1. gaseous zirconium tetrafluoride (ZrF4), Zr atom (bonded to 4 F), one molecule in free space: r2SCAN+rVV10 bond length Zr-F 1.90 Å